Task: estimate the r²SCAN result for ZrCaTeO₆ (P312, No. 149).
Answer: bulk modulus 103 GPa

Task: estimate the r²SCAN result for Cu₈Pt (I4/mmm, No. 139).
Answer: bulk modulus 175 GPa

Q: What does r²SCAN+rVV10 give for Mg₃Rb₂SiAs₄ (C222, No. 21)?
A: The bulk modulus is 28 GPa.

Q: What does r²SCAN+U give for CrSbO₅ (C2/c, No. 15)?
A: The bulk modulus is 68 GPa.

In the lab, Cr2O3 (R-3c) shows a bulk modulus of 232.5 GPa.
Q: What does r²SCAN+U give for Cr2O3 (Ia-3)?
A: The bulk modulus is 219 GPa.

Task: estimate the r²SCAN result for Co₄Y₃B₄N₃ (I4/mmm, No. 139).
Answer: bulk modulus 215 GPa

Task: estimate the r²SCAN result for IrNi₃Y₂ (R3̄m, No. 166).
Answer: bulk modulus 149 GPa

Q: What does r²SCAN give for Pb₂BaBrF₅ (P4/nmm, No. 129)?
A: The bulk modulus is 42 GPa.